First-principles data

* Cl at the Σ5 (001) twist grain boundary in bcc Mo, one solute atom per 0.99 nm²: GGA-PBEsol (remark: the same calculation in r2SCAN missed its lab check) min E_seg vs. substitutional solute in bulk Mo (E_seg < 0: segregation favored) -1.89 eV